Simulation summary

When Pt on Ta's site in amorphous Ta4N (mean over sites) is calculated with r2SCAN (remark: not checked against measurements; a learned potential made the glass; sites were chosen for an easy hop of the host's atom), the binding energy to a neighbouring Ta vacancy (positive if they attract) is -0.05 eV, the barrier to hop into a neighbouring Ta vacancy is 1.37 eV and the activation energy of the vacancy hop relative to Ta's own (barrier difference less binding) is 0.51 eV.
We ran PBEsol on r2SCAN geometries on hafnium in place of an tantalum atom in amorphous Ru37Ta37N26 (unweighted average over sites) (remark: not checked against measurements; a learned potential made the glass; only 2 sites gave a value; sites were chosen for an easy hop of the host's atom) and found that its binding energy to a neighbouring Ta vacancy (positive if they attract) is -0.07 eV, its barrier to hop into a neighbouring Ta vacancy is 1.28 eV and its activation energy of the vacancy hop relative to Ta's own (barrier difference less binding) is -0.21 eV.
We ran r2SCAN on silver in place of an tantalum atom in amorphous Ni50Ta50 (unweighted average over sites) (remark: not checked against measurements; a learned potential made the glass; only 2 sites gave a value; sites were chosen for an easy hop of the host's atom) and found that its binding energy to a neighbouring Ta vacancy (positive if they attract) is 0.14 eV and its barrier to hop into a neighbouring Ta vacancy is 0.18 eV.
When Nb on Ta's site in amorphous TaC (mean over sites) is calculated with RPBE on r2SCAN geometries (remark: not checked against measurements; a learned potential made the glass; sites were chosen for an easy hop of the host's atom), the binding energy to a neighbouring Ta vacancy (positive if they attract) is -0.03 eV, the barrier to hop into a neighbouring Ta vacancy is 1.28 eV and the activation energy of the vacancy hop relative to Ta's own (barrier difference less binding) is -0.08 eV.
We ran PBEsol on r2SCAN geometries on Na on Ta's site in amorphous Ta50N32O18 (mean over sites) (remark: not checked against measurements; a learned potential made the glass; only 2 sites gave a value; sites were chosen for an easy hop of the host's atom) and found that its binding energy to a neighbouring Ta vacancy (positive if they attract) is -0.01 eV and its activation energy of the vacancy hop relative to Ta's own (barrier difference less binding) is -1.59 eV.
We ran RPBE on r2SCAN geometries on hafnium in place of an tantalum atom in amorphous Ir45Ta55 (unweighted average over sites) (remark: not checked against measurements; a learned potential made the glass; only 1 site gave a value; sites were chosen for an easy hop of the host's atom) and found that its binding energy to a neighbouring Ta vacancy (positive if they attract) is 0.66 eV and its barrier to hop into a neighbouring Ta vacancy is 0.10 eV.
When boron in place of an tantalum atom in amorphous TaB2 (unweighted average over sites) is calculated with PBEsol on r2SCAN geometries (remark: not checked against measurements; a learned potential made the glass; some hops differ from the host atom's; sites were chosen for an easy hop of the host's atom), the binding energy to a neighbouring Ta vacancy (positive if they attract) is -0.01 eV.
We ran r2SCAN on phosphorus in place of an tantalum atom in amorphous Ta50C25N25 (unweighted average over sites) (remark: not checked against measurements; a learned potential made the glass; some hops differ from the host atom's; only 2 sites gave a value; sites were chosen for an easy hop of the host's atom) and found that its binding energy to a neighbouring Ta vacancy (positive if they attract) is -0.36 eV and its activation energy of the vacancy hop relative to Ta's own (barrier difference less binding) is 0.18 eV.